Sm-type Ho by r²SCAN => resistivity times mean free path along worst axis 59.6 ×10⁻¹⁶ Ω m²
lithium europium arsenide LiEuAs (Pnma) by r²SCAN => resistivity times mean free path along worst axis 219 ×10⁻¹⁶ Ω m², spin polarisation of current 100 %
intermetallic Cu5Ga2Al (I4/mmm) by r²SCAN => resistivity times mean free path along worst axis 10.2 ×10⁻¹⁶ Ω m²
intermetallic Y2MgNi2 (Cmmm) by r²SCAN => resistivity times mean free path along worst axis 17.9 ×10⁻¹⁶ Ω m²